First-principles data

HSE06 on r2SCAN+rVV10 geometries gives polar orthorhombic ZrO2 (space group Pca2_1) with 6.25% of the cations replaced by Ga and 6.25% by Nb (unstressed, a single quasi-random Zr28Ga2Nb2O64 supercell, uniform P reversal in which polar and spacer layers trade places) (remark: the band's highest image may be no saddle; another path to the same state is lower) a calculated bandgap energy (at the transition state) of 5.10 eV.

r2SCAN+rVV10//rev-vdW-DF2 gives the (101) surface of Rh2Si (Pnma) (outer planes as cut: Si/Rh/Rh/Rh at depths of 0.0/0.2/0.5/0.7 Å, number 1 by rising energy of 2 such terminations, which differ deeper down, axes: 5.5 × 3.9 × 7.4 Å) (remark: not checked against measurements) a γ_surf (at mid-range chemical potentials) of 2.49 J/m2.